First-principles data

## amorphous HfO₂ with 6.7×10¹⁴ OH/cm², butanethiol adsorbed, supercell area of 1.19 nm²
transition-state theory on HSE06-D3(BJ)//r2SCAN+rVV10 results
remark: not checked against measurements; one patch of a glass that a learned potential made
Arrhenius activation energy of molecular desorption (250 °C): 1.15 eV
log10 of the rate constant of molecular desorption in s⁻¹ (150 °C): 4.1
log10 of the rate constant of molecular desorption in s⁻¹ (250 °C): 6.8
log10 of the rate constant of molecular desorption in s⁻¹ (350 °C): 8.5
log10 of the rate constant of molecular desorption in s⁻¹ (450 °C): 9.8

## gas-phase dissociative electron attachment e⁻ + HfCpH3 → HfH3⁻ + Cp
PBE0-D3(BJ)//ωB97X-D3(BJ) results
remark: not checked against measurements; a ground state's spin is unsure
thermochemical threshold energy at 0 K: 4.36 eV

## clean InP(110) surface after uptake of 12.2 F atoms/nm², removal of one surface atom as InF3(g), cell area 1.47 nm²
HSE06//r2SCAN+rVV10 results
remark: not checked against measurements; a rebuilt layer, which a real surface needn't reach; an upper bound
removal energy (at the easiest site found, with any ligands taken from the surface): 4.69 eV

## gaseous BH2I, name: iodoborane
ωB97M-V//ωB97X-D3(BJ) results
vertical ionization energy: 9.83 eV
adiabatic ionization energy: 9.76 eV